DFT results

Q: What does transition-state theory on ωB97M-V//r²SCAN+rVV10 give for butanethiol adsorbed on Si(100)-(2×1), with one H on each dimer atom (1.18 nm² cell) (remark: not checked against measurements)?
A: The log10(k_des/s⁻¹) for molecular desorption at 150 °C is 12.3.

Q: What does transition-state theory on optB88-vdW//r²SCAN+rVV10 give for tricarbonyl(trimethylenemethane)ruthenium adsorbed on a full inhibitor layer of butylphosphonic acid (bound by BuPO3H2 → PC4H10O3* + ½ H2; 5.4 per nm²), less one molecule per cell, on bare Cu(111) (1.48 nm² cell) (remark: not checked against measurements; the reference layer relaxed to a lower form; with estimated vibrations)?
A: The log10(k_des/s⁻¹) for molecular desorption at 150 °C is 11.9 and the log10(k_des/s⁻¹) for molecular desorption at 250 °C is 13.0.

Task: estimate the transition-state theory on optB88-vdW//r²SCAN+rVV10 result for trichloro(cyclopentadienyl)hafnium adsorbed on a full inhibitor layer of acetic acid (bound by AcOH → C2H3O2* + ½ H2; 7.6 per nm²) on Ru (0001), bare (supercell area of 1.57 nm²) (remark: not checked against measurements; with estimated vibrations).
Answer: log10(k_des/s⁻¹) for molecular desorption at 150 °C 12.4

Task: estimate the transition-state theory on r²SCAN+rVV10 result for tricarbonyl(2,3-dimethylbutadiene)ruthenium adsorbed on a full inhibitor layer of butanal (bound by butanal → C4H7O* + ½ H2; 5.6 per nm²) on clean TiN(100) surface (supercell area of 1.78 nm²) (remark: not checked against measurements; with estimated vibrations).
Answer: log10(k_des/s⁻¹) for molecular desorption at 150 °C 12.5

Task: estimate the transition-state theory on HSE06-D3(BJ)//r²SCAN+rVV10 result for bis(ethylcyclopentadienyl)ruthenium adsorbed on a full inhibitor layer of hexamethyldisilazane (bound by SiMe3(NHSiMe3) + H* → SiC3H9* + SiC3H11N; 2.8 per nm²) on amorphous SiO2 surface bearing 4.1 OH groups per nm² (supercell area of 1.45 nm²) (remark: not checked against measurements; one patch of a glass that a learned potential made; the slab has a lower form; with estimated vibrations).
Answer: log10(k_des/s⁻¹) for molecular desorption at 150 °C 12.3

Q: What does transition-state theory on ωB97M-V//r²SCAN+rVV10 give for Mo(CO)6 adsorbed on a full inhibitor layer of 1-octanethiol (bound by OctSH + OH* → C8H17S* + H2O; 4.5 per nm²) on amorphous Al2O3 surface bearing 7.2 OH groups per nm² (supercell area of 1.11 nm²) (remark: not checked against measurements; one patch of a glass that a learned potential made; the slab has a lower form; with estimated vibrations)?
A: The log10(k_des/s⁻¹) for molecular desorption at 150 °C is 11.5, the log10(k_des/s⁻¹) for molecular desorption at 250 °C is 12.5 and the log10(k_des/s⁻¹) for molecular desorption at 350 °C is 13.1.

Task: estimate the transition-state theory on ωB97M-V//r²SCAN+rVV10 result for MoO2Cl2 adsorbed on a full inhibitor layer of butyltrihydroxysilane (bound by Si(nBu)(OH)3 + NH2* → SiC4H11O3* + NH3; 3.4 per nm²) on amorphous Si3N4 with 4.3 NH2 and 4.3 NH per nm² (1.16 nm² cell) (remark: not checked against measurements; one patch of a glass that a learned potential made; the slab has a lower form; with estimated vibrations).
Answer: log10(k_des/s⁻¹) for molecular desorption at 250 °C 11.4 and log10(k_des/s⁻¹) for molecular desorption at 400 °C 12.9

Task: estimate the transition-state theory on optB88-vdW//r²SCAN+rVV10 result for H2 adsorbed on a full inhibitor layer of trimethoxy(propyl)silane (bound by Si(nPr)(OMe)3 + H* → SiC5H13O2* + CH4O; 2.5 per nm²) on amorphous HfO2 surface bearing 6.7 OH groups per nm² (supercell area of 1.19 nm²) (remark: r2SCAN+rVV10 missed its lab check on layers' densities and losses; one patch of a glass that a learned potential made; the reference surface relaxed to a lower form).
Answer: log10(k_des/s⁻¹) for molecular desorption at 150 °C 11.8, log10(k_des/s⁻¹) for molecular desorption at 250 °C 11.8, log10(k_des/s⁻¹) for molecular desorption at 350 °C 11.7 and log10(k_des/s⁻¹) for molecular desorption at 450 °C 11.7